otherwise H-covered Si(001)-2×1, with its top two layers of Ge, reaction Cl* + H* → HCl(g) (recombinative desorption) at the two atoms of one dimer (Ge-Cl and Ge-H), surface supercell of 2.36 nm² by r²SCAN+rVV10 -> d(Cl–H) at the TS (bond formed) 1.42 Å, R(Ge-H) in the transition-state geometry, bond broken 2.09 Å, R(Ge-Cl) in the transition-state geometry, bond broken 2.63 Å, lower bound on the imaginary frequency of the transition state 134 cm-1